{"formula": "Ca2MgIn9", "sg": "P4/mmm", "xc": "r²SCAN", "volume per atom [A^3/atom]": 25}
{"formula": "FeLuCsS3", "sg": "Cmcm, orthorhombic", "xc": "r²SCAN+rVV10", "volume per atom [A^3/atom]": 26}